monoclinic InGaZnO₄ [P2/m], substitutional Pt impurity at the Ga site, cation-ordered structure, total magnetic moment 0 μB for q = +1 and 1 μB for q = 0 | HSE06 + one-dimensional multiphonon theory (remark: such values missed their lab check badly, and real capture can be far faster) | direct nonradiative multiphonon hole capture cross section at T = 300 K, initial charge state 0 4.4e-16 cm² | direct nonradiative multiphonon hole capture cross section at T = 150 K, initial charge state 0 5.9e-16 cm² | direct nonradiative multiphonon hole capture cross section at T = 450 K, initial charge state 0 3.7e-16 cm² | nonradiative hole capture coefficient at 300 K, direct multiphonon emission, for a centre initially in charge state 0 3.6e-09 cm³/s | local Arrhenius activation energy of the cross-section for capturing a hole at charge 0, near 300 K -0.01 eV